Calculated properties

| Crystal | Symmetry | Case | Method | Average volume per atom [Å³ per atom] |
|---|---|---|---|---|
| LiRuAs | P-62m | - | PBEsol | 13.9 |
| Sc3AlN4 | Pm-3m | +1.5% isotropic strain within the (001) plane | HSE06 | 11.0 |
| Pb4CdSTe4 | R-3m | +1% uniaxial strain along [1-100] | r2SCAN | 31.8 |
| In3NAs2 | P3m1 | - | r2SCAN+D3(BJ)+SOC | 23.5 |